We ran LDA on Ta₃AlB₈ (space group P6/mmm, No. 191) and found that its volume is 8.7 Å3/atom.
We ran PBEsol on YTiB₄ (space group Immm, No. 71) and found that its volume is 10.1 Å3/atom.
When ordered PbS₀.₇₅Se₀.₂₅ (space group P4/mmm, No. 123) is calculated with PBEsol, the volume is 26.4 Å3/atom.
When ordered YIn₁.₅Al₁.₅ (space group Pmmm, No. 47) is calculated with MS-PBEl, the volume is 21.9 Å3/atom.
We ran SOGGA11 on Fe₂Co₃Ni (space group C2/m, No. 12) and found that its volume is 11.9 Å3/atom.
When ordered Mg₀.₂Cd₀.₄Hg₀.₄Te (space group Imm2, No. 44) is calculated with PET-OMAD-S (machine-learned potential), the volume is 34.2 Å3/atom.
We ran PET-MAD-S 1.6 (machine-learned potential) on In₃NPSb (space group P3m1, No. 156) and found that its volume is 24.7 Å3/atom.
When BaCuP (space group P6₃/mmc, No. 194) is calculated with r²SCAN-L, the volume is 23.3 Å3/atom.